DFT results

When TiPt6Pd (space group #123) (+1% (001) biaxial strain) is calculated with LDA (VWN)+SOC, the density of states within about 0.2 eV of the Fermi level is 0.985 states/eV per atom.

We ran r²SCAN+SOC on IrB3 (space group #187) and found that its density of states within about 0.2 eV of the Fermi level is 0.389 states/eV per atom and its mean Fermi velocity is 5.707 10⁵ m/s.

When ordered ScTe0.5S0.5 (space group #160) is calculated with hybrid DFT (HSE06) (remark: doubtful: the average over energy may be far from the value at the Fermi level itself, and can even change the other way), the density of states within about 0.2 eV of the Fermi level is 0.163 states/eV per atom.

When Zr3N2 (space group R-3m) (+2.4% uniaxial strain along [1-100]) is calculated with DFT-PBEsol, the density of states within about 0.2 eV of the Fermi level is 0.544 states/eV per atom, the energy relative to the unstrained cell is 6.633 meV/atom and the uniaxial stress, positive in tension is 6.561 GPa.

We ran SCAN on TiPS (space group #129) and found that its density of states within about 0.2 eV of the Fermi level is 0.457 states/eV per atom.

We ran r²SCAN+SOC on AuZn4 (space group #139) and found that its density of states within about 0.2 eV of the Fermi level is 0.233 states/eV per atom.

We ran DFT (LDA) on MoVW2 (space group #216) and found that its density of states within about 0.2 eV of the Fermi level is 0.455 states/eV per atom and its mean Fermi velocity is 7.147 10⁵ m/s.

We ran hybrid DFT (HSE06) on NbMoSeTe3 (space group #156) (-1.5% (0001) biaxial strain) and found that its density of states within about 0.2 eV of the Fermi level is 0.133 states/eV per atom, its spin polarisation near the Fermi level is -50.78 % and its largest spin moment on one atom is 0.574 μB.

We ran DFT-PBEsol on Nb3Ge5As (space group #5) and found that its density of states within about 0.2 eV of the Fermi level is 0.352 states/eV per atom, its shear modulus (Hill average) is 114.1 GPa, its Young's modulus (Hill average) is 275.4 GPa, its Poisson's ratio (Hill average) is 0.206, its longitudinal speed of sound in a polycrystal is 6.094 km/s and its transverse speed of sound in a polycrystal is 3.706 km/s.

When TiVNi (space group #107) (with the lattice vectors of TiNbNi) is calculated with r²SCAN+rVV10, the density of states within about 0.2 eV of the Fermi level is 0.858 states/eV per atom, the mean Fermi velocity is 2.415 10⁵ m/s, the Drude plasma energy (mean over directions) is 3.129 eV, the Drude plasma energy (in the basal plane) is 3.234 eV, the Drude plasma energy (along c) is 2.909 eV and the resistivity times mean free path, ρλ (mean over directions) is 14.41 10⁻¹⁶ Ω m².

When Zr4CN3 (space group #47) is calculated with DFT (r2SCAN), the density of states within about 0.2 eV of the Fermi level is 0.310 states/eV per atom, the shear modulus (Hill average) is 168.6 GPa, the Young's modulus (Hill average) is 414.3 GPa, the Poisson's ratio (Hill average) is 0.229, the longitudinal speed of sound in a polycrystal is 8.244 km/s and the transverse speed of sound in a polycrystal is 4.888 km/s.

We ran HISS on RuCu2 (space group #164) and found that its density of states within about 0.2 eV of the Fermi level is 0.439 states/eV per atom and its mean Fermi velocity is 7.008 10⁵ m/s.

When AgPdAu6 (space group #139) is calculated with DFT-PBEsol (remark: doubtful), the density of states within about 0.2 eV of the Fermi level is 0.325 states/eV per atom.

We ran DFT (LDA) on CaCu2 (space group Imma) (on the lattice of CaAu2) and found that its density of states within about 0.2 eV of the Fermi level is 0.408 states/eV per atom.

When C40 VSi2 (space group P6222) (+1.2% uniaxial strain along [11-20]) is calculated with DFT (LDA), the density of states within about 0.2 eV of the Fermi level is 0.579 states/eV per atom, the energy relative to the unstrained cell is 2.001 meV/atom and the uniaxial stress, positive in tension is 4.438 GPa.

We ran HSE03 on Nb3MoCN2 (space group Immm) and found that its density of states within about 0.2 eV of the Fermi level is 0.325 states/eV per atom.